| Compound | Space group | Functional | Result |
|---|---|---|---|
| Re$_3$AlSi$_3$B$_2$ | Amm2 | DFT (LDA) | absorption length at 30.4 nm (TDDFT) 64.3 nm; absorption length at 58.4 nm (TDDFT) 8.9 nm; TDDFT reflectance at 30.4 nm 0.44 %; TDDFT reflectance at 58.4 nm 40.0 % |
| Rb2NaAlCl6 | Fm-3m, no. 225 | DFT (LDA) | absorption length at 30.4 nm (TDDFT) 83.9 nm; absorption length at 58.4 nm (TDDFT) 9.6 nm; TDDFT reflectance at 30.4 nm 0.44 %; TDDFT reflectance at 58.4 nm 10.6 %; attenuation length at λ = 30.4 nm normalized to its value at λ = 58.4 nm 8.7 |
| Li$_6$PCl$_3$ | P3m1 | DFT (LDA) | absorption length at 30.4 nm (TDDFT) 642.3 nm; absorption length at 58.4 nm (TDDFT) 22.1 nm; TDDFT reflectance at 30.4 nm 0.10 %; TDDFT reflectance at 58.4 nm 3.4 %; attenuation length at λ = 30.4 nm normalized to its value at λ = 58.4 nm 29.1 |
| LaRh$_3$B$_2$ | P6/mmm | DFT (LDA) | absorption length at 30.4 nm (TDDFT) 15.8 nm; absorption length at 58.4 nm (TDDFT) 5.9 nm; TDDFT reflectance at 30.4 nm 1.84 %; TDDFT reflectance at 58.4 nm 16.4 % |
| GdBiS3 | R3c | DFT (LDA) | absorption length at 30.4 nm (TDDFT) 38.5 nm; absorption length at 58.4 nm (TDDFT) 28.4 nm; TDDFT reflectance at 30.4 nm 0.28 %; TDDFT reflectance at 58.4 nm 2.6 %; attenuation length at λ = 30.4 nm normalized to its value at λ = 58.4 nm 1.4 |
| Zr$_2$Os$_5$IrB | I4mm | DFT (LDA) | absorption length at 30.4 nm (TDDFT) 12.6 nm; absorption length at 58.4 nm (TDDFT) 5.4 nm; TDDFT reflectance at 30.4 nm 2.03 %; TDDFT reflectance at 58.4 nm 30.6 % |
| AlHS$_2$ | Cc | DFT (LDA) | absorption length at 30.4 nm (TDDFT) 375.3 nm; absorption length at 58.4 nm (TDDFT) 22.8 nm; TDDFT reflectance at 30.4 nm 0.18 %; TDDFT reflectance at 58.4 nm 6.8 %; attenuation length at λ = 30.4 nm normalized to its value at λ = 58.4 nm 16.4 |
| MgCl$_2$ | Pnma | DFT (LDA) | absorption length at 30.4 nm (TDDFT) 381.9 nm; absorption length at 58.4 nm (TDDFT) 11.6 nm; TDDFT reflectance at 30.4 nm 0.26 %; TDDFT reflectance at 58.4 nm 9.5 %; attenuation length at λ = 30.4 nm normalized to its value at λ = 58.4 nm 32.9 |
| NbWCN | Pmm2 | DFT (LDA) | absorption length at 30.4 nm (TDDFT) 6.7 nm; absorption length at 58.4 nm (TDDFT) 5.2 nm; TDDFT reflectance at 30.4 nm 4.33 %; TDDFT reflectance at 58.4 nm 30.9 % |
| Cr$_2$(CN$_2$)$_3$ | R$\bar{3}$c | DFT (r2SCAN) | absorption length at 30.4 nm (TDDFT) 19.2 nm; absorption length at 58.4 nm (TDDFT) 7.2 nm; TDDFT reflectance at 30.4 nm 1.01 %; TDDFT reflectance at 58.4 nm 11.9 % |
| Tc$_3$BeAlSi$_4$ | Imm2 | DFT (LDA) | absorption length at 30.4 nm (TDDFT) 29.5 nm; absorption length at 58.4 nm (TDDFT) 13.4 nm; TDDFT reflectance at 30.4 nm 0.23 %; TDDFT reflectance at 58.4 nm 34.2 % |
| Be2HfN2 | P63/mmc | DFT (LDA) | absorption length at 30.4 nm (TDDFT) 11.9 nm; absorption length at 58.4 nm (TDDFT) 7.7 nm; TDDFT reflectance at 30.4 nm 2.18 %; TDDFT reflectance at 58.4 nm 25.9 % |